[HSE06+D3] bcc sulfur hexafluoride (space group Im3̄m): crystallographic density Dx = 2.527 g/cm3, ⟨dNN⟩ = 1.563 Å [measured: SF6 (phase not stated): density = 2.863 g/cm³ (77.95 K)]
[GAM] tetragonal NiZnAs (space group P4/nmm): enthalpy of formation = -0.11 eV per atom
[PBEsol] tetragonal Ba₂SrNa (space group P4mm): enthalpy of formation = 0.03 eV per atom
[WC] Ta2TiNi (space group P4mm): density of electronic states g(E) within roughly 0.2 eV on either side of the Fermi level = 0.822 states/eV per atom, mean carrier speed at the Fermi energy = 2.145 10⁵ m/s